When an H atom (neighbours Ga at 1.71 Å (which has 3 O), Zn at 1.76 Å (3 O); nearest O at 2.60 and 2.73 Å) at an O vacancy holding one H (charge 0; as H on metal; the missing O was bonded to 1 In, 1 Ga and 2 Zn; nearest metals Ga at 1.8 Å, Zn at 2.1 Å, In at 2.4 Å, Zn at 2.6 Å and Ga at 2.6 Å) in non-crystalline InGaZnO4 formed by cooling at 270 kelvin per picosecond is calculated with HSE06 on r2SCAN geometries (remark: not checked against measurements; a learned potential made the glass; this form is never the stable one in HSE06), the ¹H isotropic hyperfine coupling constant is 21.9 MHz, the ¹H hyperfine interaction along the principal axis of weakest coupling is 19.3 MHz, the second-strongest principal hyperfine coupling to the hydrogen-1 nucleus is 20.0 MHz and the principal ¹H hyperfine coupling constant of greatest magnitude is 26.3 MHz.

When an O atom (neighbours Ga at 1.80 Å (which has 4 O), Zn at 1.96 Å (4 O), In at 2.16 Å (6 O); H at 2.27 Å; 2.28 Å from the defect) at interstitial H (charge -1; as H on metal; nearest metals In at 1.8 Å, In at 2.0 Å, Ga at 2.8 Å, In at 3.1 Å and Zn at 3.2 Å) in a-In–Ga–Zn–O with cation ratio In:Ga:Zn = 2:2:1 is calculated with LAK on r2SCAN geometries (remark: such values missed their lab check; a learned potential made the glass; usually not the lowest form at this charge), the ¹⁷O C_Q is 5.51 MHz and the EFG asymmetry parameter η is 0.44.

We ran harmonic transition-state theory on rev-vdW-DF2 on the reaction CH3CH* → CH3C* + H* on Mo(321) (remark: this method missed its lab check on barriers) and found that its log10 k_fwd (s⁻¹) at 200 °C is 10.9, its log10 k_fwd (s⁻¹) at 300 °C is 11.3, its log10 k_fwd (s⁻¹) at 400 °C is 11.5 and its lg(k_rev/s⁻¹) at 300 °C, site-normalised, unit coverages is 3.6.

When the reaction CHCHC* → CHC* + CH* on Ru(10-15) is calculated with rev-vdW-DF2 (remark: this method missed its lab check), the reaction barrier measured from the adsorbed reactant is 1.29 eV.

When the gas-phase dissociative electron attachment e⁻ + GaCl2(NEt2) → GaCl(NEt2) + Cl⁻ is calculated with PBE0-D3(BJ)//ωB97X-D3(BJ) (remark: not checked against measurements), the thermodynamic threshold energy at 0 K is 0.76 eV.

We ran transition-state theory on r2SCAN+rVV10 on the etch step *Hf + *OH + HF(g) + NH3(g) → *Hf-F + H2O(g) + NH3(g) (HF turning OH into H2O, with NH3 as the proton's relay) on aminated monoclinic HfO2 (001), bearing 3.8 bridging NH2 per nm² and 3.8 bridging OH per nm² (surface unit cell of 1.06 nm²) (remark: not checked against measurements; the barrier may be largely the molecule's release from another site; the products lie above the transition state; the surface is metastable, as it has a lower form) and found that its base-10 logarithm of the forward rate constant in s⁻¹ at 25 °C, with the adsorbed state as the initial state is 5.0, its base-10 logarithm of the forward rate constant in s⁻¹ at 250 °C, with the adsorbed state as the initial state is 8.2 and its base-10 logarithm of the forward rate constant in s⁻¹ at 600 °C, with the adsorbed state as the initial state is 10.0.

When the gas-phase dissociative electron attachment e⁻ + NHiPr → MeCH=NH + CH3⁻ (parent molecule: isopropylaminyl radical) is calculated with ωB97M-V//ωB97X-D3(BJ) (remark: not checked against measurements), the thermodynamic threshold energy at 0 K is 0.65 eV.

When rutile TiO2 ((110) film clamped to the lattice of SnO2, space group Ima2, the ideal rutile cell's axes a ≤ b) is calculated with LDA (remark: not checked against measurements; the cell is polar, so this may be a frozen ferroelectric's response; undoped rutile TiO2 comes out much too soft), the ionic polarization calculated from formal charges is 57.4 μC cm⁻².

When gaseous Mn(MeCp) (name: (methylcyclopentadienyl)manganese) is calculated with binary-encounter-Bethe (BEB) theory on Hartree-Fock orbitals with an ωB97M-V threshold (remark: not checked against measurements; Hartree-Fock's electronic state may differ from DFT's), the maximum total EI cross section is 17.1 Å² and the electron energy at the peak of the ionisation cross section is 71 eV.

We ran r2SCAN on r2SCAN+rVV10 geometries on the adsorbed product of the step O-H* + O-AlMe2* → (O)2AlMe* + CH4 (earlier: AlMe3 monomer binds at O-H and loses Me as CH4) on a-SiO2 functionalized with OH at 4.1 groups/nm² (coverage = 0.69/nm2) (remark: one small patch, and a learned potential made the glass; the surface is metastable, as it has a lower form; the product may have lower forms) and found that its change in vacuum level on adsorption (after minus before) is -0.32 eV.

When *H2O → *OH + *H on Rh(111) predosed with oxygen to 7.9 atoms nm⁻² (1.01 nm² surface supercell) is calculated with rev-vdW-DF2 (remark: the barrier may be too high, as the path starts above the reactants' lowest state; the layer rearranges into a higher form than its reference, and a lower one may exist; the search may have missed a lower arrangement of the layer), the TS O···H distance (bond cleavage) is 1.61 Å, the magnitude of the TS imaginary frequency with the slab atoms held fixed is 823 cm⁻¹, the net adsorbate charge at the transition state from Bader analysis is -0.24 e and the zero-point energy correction to the forward activation energy is -0.23 eV.

When an O atom (in a molecule with no bond to the surface; bonded to H and C; accepting an H bond from O, donating an H bond to O) of intact adsorbed MeOH on (2×1)-reconstructed Si(100) surface with one Si–OH and one Si–H per dimer, all Si–OH on the same side of the row (coverage = 0.85/nm2) is calculated with HSE06 ΔSCF on r2SCAN+rVV10 geometries, the O 1s XPS peak position on a binding-energy scale zeroed at the adsorbate-free surface's vacuum level and calibrated with one measured line is 537.35 eV.

We ran B2GP-PLYP-D3(BJ)//ωB97X-D3(BJ) on the gas-phase dissociation SiMeBr3 → SiBr3 + CH3 (remark: not checked against measurements) and found that its energy required to break the bond at T = 0 K is 3.75 eV.

When a native Si interstitial (Si_i) in orthorhombic CaSi in Cmcm, #63 is calculated with RPBE (remark: the same calculation in r2SCAN missed its lab check on diffusion in compounds; a lower path may exist), the migration barrier along the a axis is 0.47 eV, the sum of defect formation energy and migration barrier along a, stoichiometric crystal at 300 °C is 2.82 eV, the E_m along b is 0.54 eV, the b-axis diffusion activation energy, E_f + E_m, stoichiometric crystal at 300 °C is 2.89 eV, the c-axis migration barrier is 0.26 eV and the E_a of diffusion along [001], formation energy included, stoichiometric material at 300 °C is 2.61 eV.

We ran r2SCAN+rVV10 on the 8-formula-unit perovskite SrTiO3 cell containing 1 Y and 1 Nb in place of Ti atoms (minimum-energy configuration among those examined, symmetry P1, at zero applied stress) (remark: not checked against measurements) and found that its effective number of nearest neighbors around Ti is 5.4, its max. Ti displacement from ideal site is 0.19 Å, its mean distance between niobium and its coordinating neighbours is 1.962 Å, its shortest bond distance involving niobium is 1.907 Å, its effective number of nearest neighbors around Nb is 5.5 and its max. Nb displacement from ideal site is 0.13 Å.

When S at the Σ5 (210)[001] symmetric tilt grain boundary in fcc Ir (substituting for Ir, 6.05 solute atoms per nm²) is calculated with r2SCAN + Landauer transport (remark: this method missed its lab check on pure metals' clean boundaries; may not be converged), the change in specific resistance relative to the clean grain boundary is 0.456 fΩ m², the area-normalized resistance is 0.912 fΩ m², the electron reflection coefficient R (mean) is 65.1 % and the ballistic Landauer conductance per unit area is 0.7146 ×10¹⁵ S/m².

We ran r2SCAN-D4//rev-vdW-DF2 on solid CH3NOSi (SMILES O=C=N[SiH3]) (orthorhombic molecular crystal, Pnma (No. 62), Z = 4) (remark: the same calculation in rev-vdW-DF2 missed its lab check on differences between like compounds) and found that its sublimation energy excluding zero-point and thermal contributions is 46.4 kJ mol⁻¹, its sublimation enthalpy ΔH_sub at 298 K is 40.3 kJ mol⁻¹ and its dispersion component (D4) of the static energy of sublimation is 20.6 kJ mol⁻¹.

We ran r2SCAN-D4//PBE0-D3(BJ) on the gas-phase reaction NbCl5 + H2 → NbHCl4 + HCl (remark: not checked against measurements; the saddle lies below the separated products) and found that its enthalpy of activation, ΔH‡, at T = 298 K for a single step, with separated reactants as the zero of enthalpy is 101.9 kJ mol⁻¹.

When the reaction OH(surface) + HBr(g) → Br(surface) + H2O(g) on hydroxylated bixbyite In2O3(111) (3.4 bridging OH nm⁻²) after exchange of 0.6 OH nm⁻² for Br (surface unit cell of 1.78 nm²) is calculated with rev-vdW-DF2//r2SCAN+rVV10 (remark: not checked against measurements), the avg. reaction energy, zero to current coverage is -1.16 eV.

We ran r2SCAN + T-matrix and Boltzmann transport on a Zn-on-Si substitution (Zn_Si) in zinc blende Ge0.5Si0.5 (ordered structure, -2 charge state, defect concentration 1×10²⁰ cm⁻³, electron-phonon scattering neglected) (remark: this method missed its lab check on dopants that give free carriers; the real, disordered material conducts heat much less well) and found that its lattice thermal conductivity at room temperature with defect scattering from the mass difference only is 97.0 W/(m K) and its lattice thermal conductivity κ_L at room temperature including only the force-constant perturbation of the defect is 75.9 W/(m K).

We ran r2SCAN+rVV10 on one Mo atom on a freestanding ML h-BN membrane with a tetra-vacancy (N site and its three nearest-neighbour sites empty) (remark: not checked against measurements; the atom falls into the opening, which then holds it; leaving the opening costs more) and found that its out-of-plane migration barrier through the layer from the landing site is 0.00 eV.

We ran r2SCAN+rVV10 on a free-standing (001) slab of polar orthorhombic (Pca21) Hf0.5Zr0.5O2 with 7 cation layers (polar c axis, alternating Hf/Zr layers, bare surfaces named for the polarization before relaxation) (remark: not checked against measurements; the film left that phase as it relaxed, and what it became depends on the search) and found that its ECN of cation layer 1 from the P+ surface is 4.8, its ECN of cation layer 2 from the P+ surface is 5.7, its ECN of cation layer 3 from the P+ surface is 5.9, its ECN of cation layer 4 from the P+ surface is 6.4, its ECN of cation layer 5 from the P+ surface is 6.5 and its ECN of cation layer 6 from the P+ surface is 6.2.

We ran HSE06 on a C-on-Al substitution (C_Al) in wurtzite AlN in P63mc, #186 (charge +2, spin 1/2, about Cs symmetry, nucleus: Al with 4 N at 1.85 to 2.04 Å, 5.15 Å from the atom with the most spin, mean of 2 alike) and found that its ²⁷Al nuclear quadrupole coupling constant (NQCC) is 12.5 MHz, its EFG asymmetry parameter η is 0.26 and its spin-up minus spin-down electron count in the atom's Voronoi cell is 0.000 electrons.

We ran LDA on r2SCAN+rVV10 geometries on Al in place of Hf at the 180° domain wall on (010) in polar orthorhombic (Pca21) Hf0.5Zr0.5O2 (with the tetragonal pattern kept and the polar layers in register, cations ordered in planes that alternate along c, at -2% biaxial strain across the polar axis, charge -1, defect at (0, 0, 0) of the non-polar parent's cell, one defect per 53 Å² of wall) (remark: not checked against measurements; the periodic cell distorts the wall's potential step; uncorrected for its images' field, which can attract the wall) and found that its energy difference between the two domains (absolute value) is 0.012 eV.